TM run on Sc4FePt (P4/mmm) finished: average DOS within approximately ±0.2 eV of the Fermi level = 0.809 states/eV per atom
rVV10 run on CuSnBi (I4mm, no. 107) finished: average DOS within approximately ±0.2 eV of the Fermi level = 0.479 states/eV per atom